Computed values

* surface-bound CN on the (0001) facet of ruthenium, 1.02 nm² cell: RPBE//rev-vdW-DF2 (remark: at best metastable in rev-vdW-DF2) Ē_f per adsorbate (θ = 11.8 nm⁻², zero of energy: CH4(g), NH3(g), H2(g)) 3.48 eV
* MeCp* layer on Pt(111), 1.29 nm² cell: optB88-vdW//rev-vdW-DF2 (remark: not checked against measurements) average formation energy per adsorbate at a coverage of 0.8 nm⁻², relative to gas-phase CH4 and H2 4.45 eV, average formation energy per adsorbate at a coverage of 1.6 nm⁻², relative to gas-phase CH4 and H2 4.61 eV, average formation energy per adsorbate at a coverage of 2.3 nm⁻², relative to gas-phase CH4 and H2 4.69 eV, average formation energy per adsorbate at a coverage of 3.1 nm⁻², relative to gas-phase CH4 and H2 5.06 eV
* O adatom overlayer on Si-terminated TiSi2(111) (C54 phase), 1.36 nm² cell: RPBE//rev-vdW-DF2 (remark: not checked against measurements) mean energy of formation per adsorbate from O2(g) at 0.7 per nm² -3.10 eV
* Si-terminated Mo5Si3(110) with an adlayer of N atoms, 1.01 nm² cell: optB88-vdW//rev-vdW-DF2 (remark: not checked against measurements) mean energy of formation per adsorbate from N2(g) at 1.0 per nm² -0.98 eV
* CN adlayer on the Si-terminated RhSi(011) surface (MnP-type structure, axes b < a < c), 1.58 nm² cell: r²SCAN+rVV10//rev-vdW-DF2 (remark: not checked against measurements; the surface itself rearranges; at best metastable in rev-vdW-DF2; may be far too high, as forms that rebuild the surface were set aside) Ē_f per adsorbate (θ = 12.6 nm⁻², zero of energy: CH4(g), NH3(g), H2(g)) 3.65 eV
* C/W(110) adlayer system with atomic C, 1.14 nm² cell: optB88-vdW//rev-vdW-DF2 average formation energy per adsorbate at a coverage of 0.9 nm⁻², relative to gas-phase CH4 and H2 0.80 eV, average formation energy per adsorbate at a coverage of 3.5 nm⁻², relative to gas-phase CH4 and H2 0.76 eV
* IrAl(110) slab with Al/Ir termination and an OH adsorbate layer, 1.02 nm² cell: rev-vdW-DF2 (remark: not checked against measurements) average formation energy per adsorbate at a coverage of 1.0 nm⁻², relative to gas-phase H2O and H2 -0.59 eV, average formation energy per adsorbate at a coverage of 3.9 nm⁻², relative to gas-phase H2O and H2 -0.66 eV
* CH3COCHCOCH3 adsorbate layer on the rhodium (111) surface, 1.57 nm² cell, acac: acetylacetonate: RPBE//rev-vdW-DF2 (remark: not checked against measurements) Ē_f per adsorbate (θ = 0.6 nm⁻², zero of energy: CH4(g), H2O(g), H2(g)) 6.69 eV, Ē_f per adsorbate (θ = 1.3 nm⁻², zero of energy: CH4(g), H2O(g), H2(g)) 6.73 eV, Ē_f per adsorbate (θ = 1.9 nm⁻², zero of energy: CH4(g), H2O(g), H2(g)) 6.79 eV, Ē_f per adsorbate (θ = 2.5 nm⁻², zero of energy: CH4(g), H2O(g), H2(g)) 7.05 eV, Ē_f per adsorbate (θ = 3.2 nm⁻², zero of energy: CH4(g), H2O(g), H2(g)) 7.19 eV, Ē_f per adsorbate (θ = 4.5 nm⁻², zero of energy: CH4(g), H2O(g), H2(g)) 7.80 eV
* H adlayer on the Si-terminated t-MoSi2(112) surface, 1.24 nm² cell: RPBE//rev-vdW-DF2 (remark: not checked against measurements; the surface itself rearranges) mean energy of formation per adsorbate from H2(g) at 14.5 per nm² -0.07 eV, mean energy of formation per adsorbate from H2(g) at 16.9 per nm² -0.02 eV, mean energy of formation per adsorbate from H2(g) at 19.4 per nm² 0.01 eV
* B/Co(0001) adlayer system with atomic B, 0.85 nm² cell: r²SCAN+rVV10//rev-vdW-DF2 (remark: not checked against measurements; the surface itself rearranges; its magnetic state may differ from rev-vdW-DF2's) average formation energy per adsorbate at a coverage of 23.5 nm⁻², relative to gas-phase BH3 and H2 -1.05 eV
* an adlayer of atomic H on Sc/Si-terminated ScSi(010) (axes c < a < b), 1.16 nm² cell: rev-vdW-DF2 (remark: not checked against measurements) mean energy of formation per adsorbate from H2(g) at 13.8 per nm² -0.11 eV, mean energy of formation per adsorbate from H2(g) at 16.3 per nm² -0.03 eV, mean energy of formation per adsorbate from H2(g) at 20.6 per nm² 0.07 eV
* surface-bound NH on the (111) facet of nickel, 0.85 nm² cell: RPBE//rev-vdW-DF2 (remark: not checked against measurements; the surface itself rearranges; lies above a mixture of thinner and denser layers in rev-vdW-DF2) average formation energy per adsorbate at a coverage of 10.6 nm⁻², relative to gas-phase NH3 and H2 0.84 eV
* an adlayer of SiCl on Si-terminated ZrSi2(021) (axes c < a < b), 0.92 nm² cell: rev-vdW-DF2 (remark: not checked against measurements; lies above a mixture of thinner and denser layers in rev-vdW-DF2) Ē_f per adsorbate (θ = 4.4 nm⁻², zero of energy: SiH4(g), HCl(g), H2(g)) -1.35 eV
* CoSi2(110) slab with Co/Si termination and a CH2CHCH2 adsorbate layer, 1.21 nm² cell: rev-vdW-DF2 (remark: not checked against measurements; the surface itself rearranges; a forced packing, past saturation) average formation energy per adsorbate at a coverage of 8.2 nm⁻², relative to gas-phase CH4 and H2 3.59 eV
* adlayer of Cp on Si-terminated Mo3Si(110), 1.35 nm² cell: r²SCAN+rVV10//rev-vdW-DF2 (remark: not checked against measurements) average formation energy per adsorbate at a coverage of 0.7 nm⁻², relative to gas-phase CH4 and H2 5.91 eV, average formation energy per adsorbate at a coverage of 1.5 nm⁻², relative to gas-phase CH4 and H2 5.92 eV, average formation energy per adsorbate at a coverage of 2.2 nm⁻², relative to gas-phase CH4 and H2 5.95 eV, average formation energy per adsorbate at a coverage of 3.0 nm⁻², relative to gas-phase CH4 and H2 5.97 eV, average formation energy per adsorbate at a coverage of 3.7 nm⁻², relative to gas-phase CH4 and H2 6.24 eV, average formation energy per adsorbate at a coverage of 4.4 nm⁻², relative to gas-phase CH4 and H2 6.42 eV
* Si-terminated TaSi2(10-12) with an adlayer of H atoms, 1.53 nm² cell: rev-vdW-DF2 (remark: not checked against measurements; the surface itself rearranges) mean energy of formation per adsorbate from H2(g) at 15.7 per nm² -0.17 eV, mean energy of formation per adsorbate from H2(g) at 17.7 per nm² -0.15 eV, mean energy of formation per adsorbate from H2(g) at 21.6 per nm² -0.09 eV